At the r2SCAN+rVV10 level, Pm-3n Nb3Te(100) on Cm AlGa3N4(010) [wurtzite (11-20)] (remark: this method failed a lab check: work of separation) shows a work of interfacial separation of 2.91 J m-2.

At the r2SCAN+rVV10 level, Rh(111) on Ti-ended PbTiO3(100) (tetragonal perovskite structure) (remark: this method failed a lab check: a work of adhesion's change between two substrates) shows a work of separation (WoS) of 1.70 J m-2, a work of adhesion Wad (at most 2γ_metal) of 1.70 J m-2 and a Young's contact angle of 111 degrees.

According to r2SCAN+rVV10 with dielectric-dependent hybrid r2SCAN band edges, ZnGeAs2(110) covered by AlP(110), coincidence cell 4 (remark: this method missed its lab check) has a VBM of the film relative to the substrate of -1.36 eV and a CBM of the film relative to the substrate of 0.21 eV.

According to r2SCAN+rVV10 with HSE06 band edges, InGaP2(100) [zincblende (110)] covered by AlAs(110), coincidence cell 3 (remark: this method missed its lab check) has a VBM of the film relative to the substrate of -0.22 eV and a CBM of the film relative to the substrate of -0.02 eV.